C₆H₆IP [P2₁/m], -2.4% uniaxial deformation along [010], cell otherwise fixed | r2SCAN+D3(BJ) | mh* (harmonic average over directions): 2.878 m₀ | total energy per atom referenced to zero strain: 0.370 meV per atom | longitudinal stress in uniaxial tension (+) or compression (−): -0.415 GPa
Rb₂MnI₄ [I4/mmm] | PBEsol (remark: not the ground state) | stiffness matrix element C33: 27.56 GPa | stiffness matrix element C44: 2.70 GPa | highest spin moment of any atom: 4.339 Bohr magnetons | magnetocrystalline anisotropy energy (positive for an easy axis): -0.034 meV per atom | Ku: -0.132 MJ/m³ | orbital moment m_orb of the most strongly magnetic element: 0.022 Bohr magnetons